According to rev-vdW-DF2, an isolated sheet of trigonal Ge2Sb2Se5 (P-3m1) (1 monolayer) has an E_vac − E_CBM of 4.86 eV.
At the PBE level, the monoclinic CsGeBr2Cl(010) surface (Cm) (12.0 Å thick film) shows an E_vac − E_VBM of 5.86 eV.
According to PBE, trigonal CoCu (P-3m1) has a unit-cell parameter a of 2.516 Å, a lattice constant c of 8.316 Å, a ρ_calc of 8.925 g/cm3, a mean NN distance of 2.466 Å and a minimum distance between any two atoms of 2.416 Å.
According to WC, a Ti_Sc center in hexagonal ScRu2 (P63/mmc) (dopant: Ti, 25%) (remark: doubtful: the average over energy may be far from the value at the Fermi level itself, and can even change the other way) has a D(E) averaged from about 0.4 eV below to about 0.4 eV above E_F of 1.084 states/eV per atom.
At the PBE level, hexagonal Li2SO (P63mc) shows an atomic volume of 12.7 A^3/atom.
According to rev-vdW-DF2, an isolated sheet of monoclinic Sn2Ge2SeTe3 (Pm) (1 monolayer) (remark: doubtful) has an E_vac − E_VBM of 4.08 eV.
According to PBEsol, the trigonal GeSi2(11-20) surface (P-3m1) (hydrogen-terminated film, 5.8 Å thick) has an E_vac − E_CBM of 3.37 eV.
According to PET-OMat-S (machine-learned potential), a neutral V_Co center in B20 CoSi (32-atom cell, Si-rich growth conditions) has a ΔE_f of 0.28 eV.
According to EAM (force field), the monoclinic TaWMo3(010) surface (Cm) (4.5 Å thick film) has an E_surf of 2.23 J m⁻².
At the PBEsol level, monoclinic In2GaAlO6 (Cm) shows an electron effective mass of 0.25 mₑ.
According to r2SCAN+rVV10, the rhombohedral SnGeSeTe(11-20) surface (R3m) (6.3 Å thick film) has an E_vac − E_CBM of 4.19 eV.
According to HSE06@PBE, an isolated sheet of trigonal MoSeTe (P-3m1) (1 monolayer) has a theoretical minimum direct energy gap of 1.892 eV.
According to PBEsol, the face-centered cubic Cd(111) surface (17.7 Å thick film) has a D(E) averaged from about 0.2 eV below to about 0.2 eV above E_F of 0.330 states/eV per atom.
According to PET-MAD-S 1.6 (machine-learned potential), the (010) surface of In3GaAs2Sb2 (Cm) (6.6 Å film) has an E_surf of 0.56 J m⁻².
At the PBEsol level, a neutral V_Se center in tetragonal Cd2ZnSSe2 (I-4m2) (supercell size: 30 atoms, reference: pure elements) (remark: doubtful: it includes the strain energy of another functional's geometry) shows a ΔE_f of 2.94 eV.
At the PBEsol level, an isolated sheet of Sn3Se4S2 shows an E_vac − E_VBM of 6.19 eV.